First-principles data

* Ga2TeSe in R3m: PET-MAD-S 1.6+D3(BJ) (machine-learned potential) average volume per atom 27.1 A^3/atom